First-principles data

Task: estimate the N12 result for the (0001) facet of hexagonal Mg3Hf3Zr (P63/m, No. 176) (12.3 Å film) (remark: doubtful: it includes the strain energy of another functional's geometry).
Answer: specific surface energy 1.49 J m-2

Q: What does DFT-r2SCAN give for Ni substituting for Co in Mn2CoB2 (Cmmm) (1 in 6)?
A: The electronic DOS in a window of about ±0.4 eV centered on the Fermi energy is 0.398 states/eV per atom, the spin polarization near the Fermi level is 18.38 %, the net magnetic moment of the simulation cell (spin only) is 41.75 Bohr magnetons and the largest local magnetic moment (spin contribution) is 2.873 Bohr magnetons.

Q: What does PET-OMat-S (machine-learned potential) give for a neutral Cu vacancy in LaPtCu4 (F-43m) (24-atom cell, from the pure elements)?
A: The E_f is 0.59 eV.

Q: What does SG4 give for CaMgS2 (Cmcm)?
A: The E_form is -1.65 eV per atom.

Q: What does DFT-PBEsol give for NaAg5As2S8 (Pm) (remark: doubtful)?
A: The imaginary part of the refractive index at 589 nm is 0.718.

Task: estimate the HSE12 result for a neutral Va_{V} center in a sheet of HfVS2Se2 (36-atom cell).
Answer: net magnetic moment of the simulation cell (spin only) 3.493 Bohr magnetons and largest local magnetic moment (spin contribution) 1.671 Bohr magnetons

Task: estimate the DFT-r2SCAN result for tetragonal Ta2MoSi2 (P4/mbm, No. 127).
Answer: electronic DOS in a window of about ±0.4 eV centered on the Fermi energy 0.542 states/eV per atom

Q: What does DFT (LDA) give for trigonal SrZnO2 (P3121, No. 152)?
A: The E_form is -2.50 eV per atom.